Calculated properties

According to PBEsol, a 5-atom W cluster on the hydroxylated α-Al2O3(0001) surface (bridging OH density 15.3 nm⁻²) (lowest form found, unreacted with the surface) (remark: the same calculation in r2SCAN+rVV10 missed its lab check; rests on an intact structure that is metastable against reacting with the surface) has a binding energy per atom against isolated adatoms (positive if bound) of 4.35 eV, an energy per atom relative to the bulk metal of 3.68 eV, a binding energy per atom against free atoms (positive if bound) of 5.47 eV and an energy to split into adsorbed clusters of 3 and 2 atoms of 7.08 eV.
According to HSE06+D3(BJ)//r²SCAN+rVV10, 4-atom Bi cluster on H-passivated Si(111) with one H per surface Si atom (lowest form found, unreacted with the surface) (remark: the same calculation in r2SCAN+rVV10 missed its lab check; rests on an intact structure that is metastable against reacting with the surface) has a binding energy per atom against isolated adatoms (positive if bound) of 1.93 eV.
At the RPBE level, adsorbed Rh cluster of size n = 3 on Ta(110) (lowest form found, unreacted with the surface) (remark: the same calculation in r2SCAN+rVV10 missed its lab check) shows a binding energy per atom against isolated adatoms (positive if bound) of -0.09 eV, an energy to detach one atom as an isolated adatom of -0.07 eV, an energy per atom relative to the bulk metal of -1.08 eV and a binding energy per atom against free atoms (positive if bound) of 6.06 eV.
At the PBEsol level, a 2-atom Cu cluster on bare TiN(100) (lowest form found, unreacted with the surface) (remark: the same calculation in r2SCAN+rVV10 missed its lab check) shows a binding energy per atom against isolated adatoms (positive if bound) of 0.59 eV, an energy to detach one atom as an isolated adatom of 1.17 eV, an energy per atom relative to the bulk metal of 1.57 eV and a binding energy per atom against free atoms (positive if bound) of 2.51 eV.
According to HSE06+D3(BJ)//r²SCAN+rVV10, a 2-atom Ir cluster on 4H-SiC(0001), with one H on each top Si atom (lowest form found, including any reaction with the surface) (remark: the same calculation in r2SCAN+rVV10 missed its lab check; it reacts with the surface, and a lower structure may well be missing) has a binding energy per atom against isolated adatoms (positive if bound) of 0.60 eV and a binding energy per atom against free atoms (positive if bound) of 5.20 eV.
According to rev-vdW-DF2, a 6-atom Al cluster on a free monolayer of MoS2, with one top S in 16 missing (lowest form found, unreacted with the surface) (remark: the same calculation in r2SCAN+rVV10 missed its lab check; each separated part has a vacancy of its own) has a binding energy per atom against isolated adatoms (positive if bound) of 0.04 eV, an energy to detach one atom as an isolated adatom of -0.13 eV, an energy to split into adsorbed clusters of 4 and 2 atoms of -1.10 eV and an energy to split into adsorbed clusters of 3 and 3 atoms of -0.98 eV.
At the PBEsol level, a 2-atom In cluster on Cu(111) (lowest form found, unreacted with the surface) (remark: the same calculation in r2SCAN+rVV10 missed its lab check) shows a binding energy per atom against isolated adatoms (positive if bound) of 0.01 eV, an energy to detach one atom as an isolated adatom of 0.02 eV and a binding energy per atom against free atoms (positive if bound) of 2.92 eV.
According to rev-vdW-DF2, a 2-atom Ag cluster on bare InP(110) (lowest form found, unreacted with the surface) (remark: the same calculation in r2SCAN+rVV10 missed its lab check) has a binding energy per atom against isolated adatoms (positive if bound) of 0.48 eV, an energy to detach one atom as an isolated adatom of 0.96 eV, an energy per atom relative to the bulk metal of 0.59 eV and a binding energy per atom against free atoms (positive if bound) of 2.18 eV.
At the RPBE level, a 6-atom Mo cluster on Ru(0001) (lowest form found, unreacted with the surface) (remark: the same calculation in r2SCAN+rVV10 missed its lab check) shows a binding energy per atom against isolated adatoms (positive if bound) of 0.09 eV, an energy to detach one atom as an isolated adatom of 0.20 eV, an energy per atom relative to the bulk metal of 0.77 eV, a binding energy per atom against free atoms (positive if bound) of 4.88 eV, an energy to split into adsorbed clusters of 4 and 2 atoms of 0.68 eV and an energy to split into adsorbed clusters of 3 and 3 atoms of 0.51 eV.
At the PBEsol level, a 6-atom Cu cluster on α-cristobalite SiO2(101) with 4.9 single silanols per nm² (lowest form found, unreacted with the surface) (remark: the same calculation in r2SCAN+rVV10 missed its lab check; a cluster changed between flat and heaped in this method; the flat form isn't level) shows a binding energy per atom against isolated adatoms (positive if bound) of 1.79 eV, an energy per atom relative to the bulk metal of 1.69 eV, a binding energy per atom against free atoms (positive if bound) of 2.39 eV, an energy to split into adsorbed clusters of 4 and 2 atoms of 2.20 eV and an energy to split into adsorbed clusters of 3 and 3 atoms of 3.19 eV.
At the PBEsol level, adsorbed Rh cluster of size n = 5 on Pt(111) (lowest form found, unreacted with the surface) (remark: the same calculation in r2SCAN+rVV10 missed its lab check) shows a binding energy per atom against isolated adatoms (positive if bound) of 0.76 eV, an energy to detach one atom as an isolated adatom of 1.16 eV, an energy per atom relative to the bulk metal of 1.12 eV, a binding energy per atom against free atoms (positive if bound) of 5.56 eV and an energy to split into adsorbed clusters of 3 and 2 atoms of 1.38 eV.
At the PBEsol level, a cluster of 6 Mo atoms on the bare MgO(100) surface (lowest form found, unreacted with the surface) (remark: the same calculation in r2SCAN+rVV10 missed its lab check) shows a binding energy per atom against isolated adatoms (positive if bound) of 3.80 eV, an energy per atom relative to the bulk metal of 2.73 eV, a binding energy per atom against free atoms (positive if bound) of 4.39 eV, an energy to split into adsorbed clusters of 4 and 2 atoms of 4.60 eV and an energy to split into adsorbed clusters of 3 and 3 atoms of 5.94 eV.
According to PBEsol, a 2-atom Ag cluster on θ-TaN(0001) with a full layer of NH in the sites of the next N (lowest form found, unreacted with the surface) (remark: the same calculation in r2SCAN+rVV10 missed its lab check; an idealized termination) has a binding energy per atom against isolated adatoms (positive if bound) of 0.81 eV, an energy to detach one atom as an isolated adatom of 1.62 eV, an energy per atom relative to the bulk metal of 1.77 eV and a binding energy per atom against free atoms (positive if bound) of 1.32 eV.
According to r²SCAN+rVV10, an adsorbed platinum cluster of 2 atoms on single-layer WS2 (lowest form found, unreacted with the surface) (remark: this method missed its lab check) has a binding energy per atom against isolated adatoms (positive if bound) of 0.27 eV, an energy to detach one atom as an isolated adatom of 0.54 eV, an energy per atom relative to the bulk metal of 3.05 eV and a binding energy per atom against free atoms (positive if bound) of 3.06 eV.
According to RPBE, adsorbed W cluster of size n = 2 on Al(111) (lowest form found, including any reaction with the surface) (remark: the same calculation in r2SCAN+rVV10 missed its lab check; includes a reaction with the surface) has a binding energy per atom against isolated adatoms (positive if bound) of 1.25 eV, an energy to detach one atom as an isolated adatom of 2.50 eV, an energy per atom relative to the bulk metal of 2.79 eV and a binding energy per atom against free atoms (positive if bound) of 4.87 eV.
At the rev-vdW-DF2 level, Cu_4/Si0.5Ge0.5(100)-(2×1) with each surface dimer atom capped by one H (lowest form found, unreacted with the surface) (remark: the same calculation in r2SCAN+rVV10 missed its lab check; an atom lies within the surface; includes the cost of raising sunken adatoms to the surface; rests on an intact structure that is metastable against reacting with the surface; the flat form isn't level) shows a binding energy per atom against isolated adatoms (positive if bound) of 0.61 eV and an energy to detach one atom as an isolated adatom of 0.92 eV.
At the r²SCAN+rVV10 level, a 4-atom copper cluster on oxygen-covered W(110) (1/2 monolayer, three-fold hollows, 2×1) (lowest form found, unreacted with the surface) (remark: this method missed its lab check; a larger cell may hold a lower, longer shape) shows a binding energy per atom against isolated adatoms (positive if bound) of 0.17 eV, an energy to detach one atom as an isolated adatom of -0.08 eV, an energy per atom relative to the bulk metal of 0.78 eV, a binding energy per atom against free atoms (positive if bound) of 3.36 eV and an energy to split into adsorbed clusters of 2 and 2 atoms of -0.04 eV.
According to r²SCAN+rVV10, Rh2 cluster adsorbed on clean alpha-MoO3(010) (lowest form found, unreacted with the surface) (remark: this method missed its lab check) has a binding energy per atom against isolated adatoms (positive if bound) of 0.21 eV, an energy to detach one atom as an isolated adatom of 0.42 eV, an energy per atom relative to the bulk metal of 2.09 eV and a binding energy per atom against free atoms (positive if bound) of 3.70 eV.
According to r²SCAN+rVV10, a 5-atom Pt cluster on bare TaC(100) (lowest form found, unreacted with the surface) (remark: this method missed its lab check; a larger cell may hold a lower, longer shape) has a binding energy per atom against isolated adatoms (positive if bound) of 0.58 eV, an energy to detach one atom as an isolated adatom of 0.84 eV, an energy per atom relative to the bulk metal of 0.46 eV, a binding energy per atom against free atoms (positive if bound) of 5.65 eV and an energy to split into adsorbed clusters of 3 and 2 atoms of 0.79 eV.
According to PBEsol, Cu_6 on ML 1T-PtSe2 (lowest form found, unreacted with the surface) (remark: the same calculation in r2SCAN+rVV10 missed its lab check) has a binding energy per atom against isolated adatoms (positive if bound) of 0.64 eV, an energy to detach one atom as an isolated adatom of 1.22 eV, an energy per atom relative to the bulk metal of 1.27 eV, a binding energy per atom against free atoms (positive if bound) of 2.80 eV and an energy to split into adsorbed clusters of 4 and 2 atoms of 1.94 eV.
According to rev-vdW-DF2, graphene with an adsorbed Mo_6 cluster (lowest form found, unreacted with the surface) (remark: the same calculation in r2SCAN+rVV10 missed its lab check) has a binding energy per atom against isolated adatoms (positive if bound) of 3.54 eV, an energy per atom relative to the bulk metal of 2.83 eV, a binding energy per atom against free atoms (positive if bound) of 3.93 eV, an energy to split into adsorbed clusters of 4 and 2 atoms of 4.69 eV and an energy to split into adsorbed clusters of 3 and 3 atoms of 5.23 eV.
At the RPBE level, an adsorbed copper cluster of 3 atoms on the clean W-terminated WC(0001) surface (lowest form found, unreacted with the surface) (remark: the same calculation in r2SCAN+rVV10 missed its lab check) shows a binding energy per atom against isolated adatoms (positive if bound) of 0.11 eV, an energy to detach one atom as an isolated adatom of 0.33 eV, an energy per atom relative to the bulk metal of 0.02 eV and a binding energy per atom against free atoms (positive if bound) of 3.02 eV.
At the rev-vdW-DF2 level, an adsorbed tungsten cluster of 5 atoms on single-layer MoTe2 (lowest form found, unreacted with the surface) (remark: the same calculation in r2SCAN+rVV10 missed its lab check; an atom lies within the surface; includes the cost of raising sunken adatoms to the surface; rests on an intact structure that is metastable against reacting with the surface) shows a binding energy per atom against isolated adatoms (positive if bound) of -0.02 eV and an energy to detach one atom as an isolated adatom of 1.10 eV.
At the HSE06+D3(BJ)//r²SCAN+rVV10 level, a 2-atom Ta cluster on bare AlN(10-10) (lowest form found, unreacted with the surface) (remark: the same calculation in r2SCAN+rVV10 missed its lab check; rests on an intact structure that is metastable against reacting with the surface) shows a binding energy per atom against isolated adatoms (positive if bound) of 0.59 eV, an energy to detach one atom as an isolated adatom of 1.19 eV and a binding energy per atom against free atoms (positive if bound) of 5.19 eV.